According to MACE-MPA-0 (machine-learned potential), HgZnSe2 (P3m1) (+0.8% biaxial strain in the (10-10) plane) has an E_strain of 0.808 meV per atom and an avg. in-plane stress (+ = tension) of 0.594 GPa.
At the GGA-PBEsol level, Ge8Si7Sn (P-4m2) (applied [001]–[100] shear of +1.5%) shows an E_strain of 0.975 meV per atom and a shear stress τ of 0.936 GPa.
According to PET-MAD-S 1.6 (machine-learned potential), AuCuSn2 (P-3m1) (+0.8% equibiaxial strain in (0001)) has an E_strain of 1.150 meV per atom and an avg. in-plane stress (+ = tension) of 1.109 GPa.
According to PET-OMAD-S (machine-learned potential), AuCu3-type LaPb3 (-2% equibiaxial strain in (001)) has an E_strain of 1.353 meV per atom and an avg. in-plane stress (+ = tension) of -0.398 GPa.
According to GGA-PBEsol, ferroelectric LiO3Ta (R3c) (+1% [11-20] uniaxial strain, lateral dimensions fixed) has an E_strain of 0.586 meV per atom and an applied uniaxial stress (σ > 0 for tension) of 2.309 GPa.
At the PET-MAD-S 1.6 (machine-learned potential) level, Nb2O5Rb (Cmmm) (-1.5% equibiaxial strain in (001)) shows an E_strain of 7.205 meV per atom and an avg. in-plane stress (+ = tension) of -6.203 GPa.
According to GGA-PBE, Ge4Si3Sn (Cm) ((001)-plane biaxial strain: +1.6%, cell clamped out of plane) has an E_strain of 5.685 meV per atom and an avg. in-plane stress (+ = tension) of 2.401 GPa.
According to PET-OMAD-S+D3(BJ) (machine-learned potential), Br5Cl3HfTi (P1) ((001)-plane biaxial strain: +3%, cell clamped out of plane) has an E_strain of 5.400 meV per atom and an avg. in-plane stress (+ = tension) of 0.959 GPa.
At the GGA-PBEsol level, VTiCN (P4/mmm) (+2% uniaxial strain along [001], other dimensions held) (remark: doubtful) shows an E_strain of 6.767 meV per atom.
According to GGA-PBEsol, GaInPSb (R3m) (-1% equibiaxial strain in (0001)) has an E_strain of 2.028 meV per atom and an avg. in-plane stress (+ = tension) of -1.158 GPa.
According to SevenNet-0 (machine-learned potential), Pb3SSe2 (Immm) ((001)-plane biaxial strain: +2.4%, cell clamped out of plane) has an E_strain of 9.898 meV per atom and an avg. in-plane stress (+ = tension) of 2.153 GPa.
At the MACE-MPA-0 (machine-learned potential) level, WMo (Pmmm) (-3% biaxial strain in the (100) plane) shows an E_strain of 58.48 meV per atom and an avg. in-plane stress (+ = tension) of -20.15 GPa.
According to PET-OMAD-S (machine-learned potential), a sheet of MoW3Se6Te2 (+2% uniaxial strain in its plane, at right angles to a shortest lattice vector) has an E_strain of 3.899 meV per atom and an in-plane uniaxial stress (+ tensile, − compressive) of 2.004 N/m.
At the PET-MAD-S 1.6 (machine-learned potential) level, NiAs-type PtSn (uniaxial strain ∥ [0001]: -0.5%) shows an E_strain of 0.452 meV per atom and an applied uniaxial stress (σ > 0 for tension) of -1.388 GPa.
According to GGA-PBE, β-AlGaO3 (+3% [010] uniaxial strain, lateral dimensions fixed) has an E_strain of 9.335 meV per atom and an applied uniaxial stress (σ > 0 for tension) of 9.705 GPa.
At the PET-OMat-S (machine-learned potential) level, a two-dimensional crystal of Pt3S2Se6Sn (uniaxial strain of +1.6% parallel to the shortest primitive vector) shows an E_strain of 2.114 meV per atom and an in-plane uniaxial stress (+ tensile, − compressive) of 1.033 N/m.
According to PET-OMAD-S (machine-learned potential), CoMoSi (Amm2) (uniaxial strain ∥ [001]: +1.5%) has an E_strain of 3.023 meV per atom and an applied uniaxial stress (σ > 0 for tension) of 5.246 GPa.
At the PET-MAD-S 1.6+D3(BJ) (machine-learned potential) level, 2H-S2Sn (P-3m1) (applied [11-20]–[1-100] shear of +3%) shows an E_strain of 2.818 meV per atom and a shear stress τ of 1.311 GPa.
According to GFN1-xTB (tight binding), 3R-MoSe2 (+0.5% equibiaxial strain in (0001)) (remark: doubtful: it relaxed to a cell whose proportions differ from the given one's by over 8%) has an E_strain of 0.495 meV per atom and an avg. in-plane stress (+ = tension) of 0.773 GPa.
At the PET-OMat-S (machine-learned potential) level, Cd2SSe (C2/m) ((100)-plane biaxial strain: +1.5%, cell clamped out of plane) shows an E_strain of 3.247 meV per atom and an avg. in-plane stress (+ = tension) of 1.494 GPa.
According to rigid-ion Morse (force field), MgO (Fm-3m) (+1.2% biaxial strain in the (001) plane) has an E_strain of 2.638 meV per atom and an avg. in-plane stress (+ = tension) of 3.583 GPa.
According to GGA-PBEsol, BaO6PbTi2 (I4mm) (+2% equibiaxial strain in (110)) (remark: doubtful: it relaxed to a cell whose proportions differ from the given one's by over 8%) has an E_strain of 5.651 meV per atom and an avg. in-plane stress (+ = tension) of 3.320 GPa.
At the GGA-PBE level, HfO6Si2 (C222) (applied [100]–[010] shear of +1.8%) shows an E_strain of 0.466 meV per atom and a shear stress τ of 0.487 GPa.
At the GGA-PBEsol level, CdS (P63mc) (uniaxial strain ∥ [0001]: +0.75%) shows an E_strain of 0.264 meV per atom and an applied uniaxial stress (σ > 0 for tension) of 0.524 GPa.
At the SevenNet-l3i5 (machine-learned potential) level, NaBiF2Br2 (P4mm) (-1% biaxial strain in the (001) plane) shows an E_strain of 0.628 meV per atom and an avg. in-plane stress (+ = tension) of -0.500 GPa.
According to GGA-PBE, alpha-Zn3P2 (P42/nmc) (+1.6% uniaxial strain along [100], other dimensions held) has an E_strain of 1.464 meV per atom and an applied uniaxial stress (σ > 0 for tension) of 1.879 GPa.
At the GGA-PBE level, GeSi (Pm) (uniaxial strain ∥ [010]: -1.6%) shows an E_strain of 2.775 meV per atom and an applied uniaxial stress (σ > 0 for tension) of -2.468 GPa.
At the GFN1-xTB (tight binding) level, Al2As4Ga3InP2 (P1) (uniaxial strain ∥ [100]: -1%) shows an E_strain of 0.601 meV per atom and an applied uniaxial stress (σ > 0 for tension) of -0.827 GPa.
According to MACE-MPA-0 (machine-learned potential), Co8CuNbTi2 (Pmm2) (-2% equibiaxial strain in (001)) has an E_strain of 8.015 meV per atom and an avg. in-plane stress (+ = tension) of -5.296 GPa.
At the PET-OMAD-S (machine-learned potential) level, Hf3N5Zr2 (Immm) (-4.5% [010] uniaxial strain, lateral dimensions fixed) shows an E_strain of 49.14 meV per atom and an applied uniaxial stress (σ > 0 for tension) of -33.06 GPa.
According to EAM (force field), CoFeNiPt (Pmmm) (+1.6% equibiaxial strain in (010)) has an E_strain of 1.857 meV per atom and an avg. in-plane stress (+ = tension) of 1.441 GPa.
According to HSE, CuAlCl4 (P2/m) (+1.2% uniaxial strain along [100]) (remark: doubtful: it includes the strain energy of another functional's geometry) has an E_strain of -2.187 meV per atom.